compound  space group  functional  formation energy [eV/atom]
trigonal LaSc₇Au₈Ge₈  #156  DFT-r2SCAN  -0.78